First-principles data

orthorhombic perovskite yttrium indium oxide, at 1.5 GPa by HSE → theoretical min. direct gap 4.371 eV